Computed values

Compound & Case & Method & Remark & Shortest bond from adsorbate Ru to surface Ru [Å] & Shortest bond from adsorbate N to surface Ru [Å] & Shortest bond from adsorbate C to surface Ru [Å] & Shortest bond from adsorbate O to surface Ru [Å] & Longest Ru-N bond length within the adsorbate [Å] & Longest C-N bond length within the adsorbate [Å] \\
\hline
Ru(Me-amd)2(CO)2 adsorbed on Ru(0001) precovered with 10.1 H per nm² & 1.59 nm² cell, Me-amd: N,N'-dimethylacetamidinate & rev-vdW-DF2 & the search may have missed a lower arrangement of the layer & 2.72 & 2.18 & 2.06 & 2.16 & 2.26 & 1.48 \\